Simulation summary

At the HSE06 + one-dimensional multiphonon theory level, substitutional Sn neighboring the H interstitial in carbon [#227] (total magnetization (μB): 1 for q = 0, 0 for q = -1) (remark: the pair isn't bound at some charges; from an extrapolated curve; other routes probably dominate; such values missed their lab check badly, and real capture can be far faster) shows a direct nonradiative multiphonon electron capture cross section at room temperature, initial charge state 0 of 1.6e-23 cm², a direct nonradiative multiphonon electron capture cross section at T = 150 K, initial charge state 0 of 5.2e-24 cm², a direct nonradiative multiphonon electron capture cross section at T = 450 K, initial charge state 0 of 8.9e-23 cm², a direct multiphonon rate coefficient for electron capture at room temperature into the defect with initial charge q = 0 of 2.8e-16 cm³/s and a thermal activation energy of σn near 300 K, electron capture at q = 0 of 0.08 eV.
According to r2SCAN, Cl at the (11-24)[1-100] symmetric tilt grain boundary in hcp Ru (segregant areal density 1.55 nm^-2) (remark: this method missed its lab check) has a segregation energy at the most stable site, relative to the most stable site in bulk Ru (negative = bound) of -1.89 eV.
According to r2SCAN, the F-43m phase of GaP with Te-for-P substitution at 6.25% of the P positions (doping level 1.5×10²¹ cm⁻³) (neutral dopants on a regular lattice, r2SCAN cell of the dopant-free crystal, SOC off) (remark: not checked against measurements) has a ΔE_VBM (doped minus undoped, host cores aligned) of -0.055 eV, a band-unfolding weight of the VBM state of 99 %, a fraction of the valence band edge state on tellurium of 7.1 %, a dopant-induced CB edge shift (host-core reference) of -0.155 eV, a CBM spectral weight of 82 % and a Te character at the bottom of the conduction band of 4.6 %.
According to rev-vdW-DF2, a bilayer of GaSe-type Ga2SSe (S-Ga-Ga-Se from the bottom) on ZrS2 sliding from AbC AccA to AbC BaaB stacking (atomic planes listed from the bottom, A/B/C for anions, layers strained to share one in-plane unit cell) (remark: not checked against measurements; sensitive to the choice of valence shells) has an interlayer binding energy (in AbC AccA stacking) of 17.13 meV/Å², an E_barrier for interlayer sliding out of AbC AccA stacking of 19.30 meV per unit cell, a sliding barrier normalized by interface area, starting from AbC AccA stacking of 1.649 meV/Å², an energy barrier to sliding out of AbC BaaB stacking of 7.77 meV per unit cell and a maximum interlayer shear stress for sliding out of AbC AccA stacking of 343 MPa.
At the r2SCAN level, Cl on N's site in wurtzite AlN [P63mc] (net spin 1 μB at charge +1 and 0 μB at charge 0, in a metastable form at charge 0) (remark: such barriers missed their lab check, and real ones can be far lower) shows a classical electron capture barrier at charge +1 from the configuration coordinate diagram of 0.14 eV and an Eb (Marcus), electron capture, q = +1 of 0.14 eV.
At the r2SCAN ΔSCF on r2SCAN+rVV10 geometries level, a C atom (bonded to N and 3 C; one of 2 alike) of intact adsorbed SiH2(NHtBu)2 on bare C54-TiSi2(001) (coverage 0.64 per nm²) (remark: its lab check passed, but had no case like this; the thin slab distorts; the surface is metastable, as it has a lower form; at best metastable, as a reacted form is lower; the hole is probably overscreened in this small cell) shows a C 1s binding energy (referenced to the Fermi level, calibrated to one measured line) of 286.89 eV.
According to r2SCAN with a full core hole, an O atom (neighbours Ga at 1.85 Å (which has 4 O), Zn at 1.93 Å (4 O), Zn at 1.93 Å (4 O)) in amorphous GaZnO_x (Ga/Zn = 1/5) (sample 4, generated by quenching, no defect introduced, smeared by 1 eV, energy axis anchored to the peak position measured for ZnO) (remark: such values missed their lab check; a learned potential made the glass) has a photon energy at which the O K-edge absorption cross section first reaches 0.25 Mb of 532.07 eV, an E_centroid (O K-edge XAS, 528–548 eV) of 538.58 eV, an O K-edge XAS peak position (1st of 2 peaks) of 535.1 eV and a position of the 2nd of 2 oxygen K-edge absorption peaks of 537.7 eV.
According to r2SCAN+rVV10//rev-vdW-DF2, dissociation of adsorbed SiH₂I₂ into SiH₂I* and I* on Si-terminated MoSi₂(112) (tetragonal phase) bearing 4.0 PF₃ per nm² (periodic surface cell of 1.24 square nanometres) (remark: the same calculation in rev-vdW-DF2 missed its lab check on clean surfaces' barriers; the layer has a lower arrangement that the search missed; the surface itself rearranges; counts from the reactant's rearranged layer; the top may be too high, as its layer is in a higher form than the reactant's; the search may have missed a lower arrangement of the layer; only an estimate, as no saddle converged; it binds differently on the clean surface) has a change in transition-state energy from the clean surface, with both energies relative to the gas of 0.05 eV.
According to HSE06 on r2SCAN geometries, an O atom (bonded to 1 In and 2 Ga; 2.35 Å from the defect) at an O vacancy holding one H (charge -1; as H on metal; the missing O was bonded to 1 In, 1 Ga and 2 Zn; nearest metals Ga at 1.8 Å, Zn at 2.1 Å, In at 2.4 Å, Zn at 2.7 Å and Ga at 3.2 Å) in amorphous In-Ga-Zn oxide (In:Ga:Zn = 3:2:1) (remark: such values missed their lab check; a learned potential made the glass; it may ionize in a larger cell; metals trap two of the electrons, and in HSE06 such forms are almost never as stable as charge +1) has an oxygen-17 quadrupolar coupling C_Q of -5.14 MHz.
At the r2SCAN level, NiSi₂(111) (Si-terminated)/WC-type TaN(0001) (Ta-terminated) CSL interface with Al in place of Ni (one impurity atom per 0.88 nm², near-coincidence match of 7:12 surface cells, in-plane rotation 10.9°, misfit accommodated by straining TaN -1% and -1%) (remark: not checked against measurements; an idealized interface, with no sites tried inside the TaN) shows an impurity segregation energy at the most favourable site with respect to a substitutional lattice site in bulk NiSi₂ (negative = exothermic) of -1.24 eV.
According to ωB97X-D3(BJ), BClI₂ + HI → BI₃ + HCl (gas-phase protonolysis) has a singlet TS entropy relative to isolated reactants (T = 298 K, p = 1 bar) of -146.6 J/(mol K) and a vibrational zero-point component of Δ‡H on the singlet PES referenced to the separated reactants of -3.6 kJ/mol.
At the r2SCAN+rVV10 level, a free-standing (011) film of 8 cation layers cut from polar orthorhombic (Pca21) ZrO2 (polar axis c, with 1 × (O replaced by NH) on each face per 38 Å² cell) (remark: not checked against measurements; it may have no barrier to the lower form; only metastable) shows an average bond length in cation layer 7 from the positive polar surface of 2.154 Å and an average bond length in cation layer 8 from the positive polar surface of 2.100 Å.
At the r2SCAN+rVV10 level, 1T-SnS₂ monolayer, free-standing, with adjacent upper-face and lower-face S vacancies at minimum separation and one Y atom (remark: this method missed its lab check; a lower state that displaces an atom of the sheet isn't counted) shows a binding energy at the most stable site, relative to the free atom (positive = bound) of 6.54 eV, a formation energy at the most stable site, referenced to bulk Y of -2.21 eV and an energy of the lowest-energy site referenced to the adatom on the pristine sheet of -0.64 eV.
At the HSE06 level, a (V_N + 2H) defect near the interface of Si₃N₄ on the polar surfaces of Al₀.₂₅Ga₀.₇₅N (1.2 Å into amorphous Si₃N₄ from interface 1 (metal-polar Al₀.₂₅Ga₀.₇₅N(0001)/Si₃N₄)) (remark: one site in one model; a metastable level; the defect moves or rebonds away from this site; this method missed its lab check) shows a +3/+2 CTL relative to the Al₀.₂₅Ga₀.₇₅N VBM of 2.08 eV.
According to r2SCAN, Mg at the Σ9 (114)[1-10] symmetric tilt grain boundary in fcc Cu (substituting for Cu 3.6 Å from the boundary plane, one solute atom per 1.08 nm²) (remark: this method missed its lab check) has an energy change on moving the solute from a substitutional site in bulk Cu to the segregation site of -0.13 eV.
According to ωB97M-V/SMD//B3LYP-D4 with no outer waters, [Sn(C₆H₆O₇)(H₂O)] in aqueous solution (distorted seesaw, singlet, ligand bound by 1 alcohol OH and 2 carboxyl O, protonated at carboxyl O and coordinated alcohol O; ligand, in any protonation state: citrate) has an intrinsic atomic orbital (IAO) charge of the Sn atom of 1.18 e, an intrinsic atomic orbital charge on the citrate ligand of -1.31 e, an IAO charge on the water ligand of 0.13 e and a partial charge on the most positive H atom from intrinsic atomic orbital analysis of 0.433 e.
According to r2SCAN, an O atom (bonded to 1 Ga and 3 Zn; 3.01 Å from the defect) at interstitial H (charge -1; as H on metal; nearest metals In at 1.7 Å, Zn at 2.7 Å, Zn at 2.9 Å, Ga at 3.3 Å and Ga at 3.8 Å) in amorphous oxide with a metal composition of In:Ga:Zn = 2:3:1 (remark: such values missed their lab check; a learned potential made the glass; usually not the lowest form at this charge; includes a lasting rearrangement of the glass) has an oxygen-17 quadrupolar coupling C_Q of 3.13 MHz and a η (EFG) of 0.49.
According to PBEsol ΔSCF on r2SCAN+rVV10 geometries, a B atom (in B2H6; bonded to 3 H, and to O of the surface) of reacted B2H6 (rearranged) on hydroxylated hexagonal La2O3(0001), with 10.0 OH per nm² (coverage 0.83 per nm²) (remark: its lab check passed, but had no case like this; one of several forms of this termination; the surface is metastable, as it has a lower form; other products may be lower; a little less sure, as it converged slowly) has a B 1s binding energy (referenced to the vacuum level of the adsorbate-free surface, calibrated to one measured line) of 193.85 eV.
At the harmonic transition-state theory on optB88-vdW//rev-vdW-DF2 level, the elementary step CH₃CH₂OH* → CH₃CHOH* + H* on O-covered Mo(110) with 10.7 preadsorbed O atoms per nm² (periodic surface cell of 1.12 square nanometres) (remark: the same calculation in rev-vdW-DF2 missed its lab check on clean surfaces' barriers; the layer rearranges into a lower form than its reference; the layer has a lower arrangement that the search missed) shows a log₁₀(k_−1/s⁻¹), reverse step, per site with θ = 1 for each reacting adsorbate, T = 300 °C of 3.7.
At the binary-encounter-Bethe (BEB) theory on G0W0 levels//ωB97X-D3(BJ) level, gaseous SiH2(OMe)2 (name: dimethoxysilane) (remark: not checked against measurements) shows a total electron-impact ionization cross section at 12 eV of 0.153 Å², a total electron-impact ionization cross section at 15 eV of 1.18 Å², a total electron-impact ionization cross section at 20 eV of 3.87 Å², a total electron-impact ionization cross section at 30 eV of 8.16 Å², a total electron-impact ionization cross section at 50 eV of 11.9 Å² and a total electron-impact ionization cross section at 70 eV of 12.9 Å².
At the BEEF-vdW on rev-vdW-DF2 geometries level, an ordered monolayer of the alcohol C10H5F17O (R-OH → RO* + H*, R = 1H,1H,2H,2H-perfluorodecyl, H* on a surface anion) on bare tetragonal SrTiO3(001), SrO-ended (remark: not checked against measurements; a small difference, which magnifies errors) shows an energy change per molecule added on taking the packing density from 1.65 to 2.20 per nm² (negative if energy is released) of -1.4 eV and an energy change per molecule added on taking the packing density from 2.20 to 3.30 per nm² (negative if energy is released) of -1.8 eV.
According to r2SCAN-D4//ωB97X-D3(BJ), the gas-phase dissociative electron attachment e⁻ + SeH(NEt2) → SeH⁻ + NEt2 (remark: not checked against measurements) has a 0 K thermochemical threshold energy of -0.33 eV.
At the r2SCAN+rVV10 level, Pca2₁ HfO₂ with Ba on 6.25% and Mo on 6.25% of the cation sites (zero stress, single Hf₂₈Ba₂Mo₂O₆₄ SQS cell, homogeneous polarization switching with polar and spacer layers interchanged) (remark: this method missed its lab check; real films switch at far lower fields) shows a theoretical intrinsic coercivity from the steepest slope of the polarization-reversal path, forward of 4.7 MV/cm and a backward intrinsic coercive field (maximum-slope estimate from the switching path) of 8.9 MV/cm.
At the B3LYP-D4/C-PCM with no outer waters level, the aqueous species RuBr₂(H₂O)₄⁺ (octahedral, S = 1/2) shows a min. bond length (Ru-Br) of 2.461 Å, a greatest distance from Ru to a bonded Br atom of 2.466 Å, a minimum Ru–O(H2O) bond distance of 2.105 Å and a longest Ru–OH2 bond length of 2.116 Å.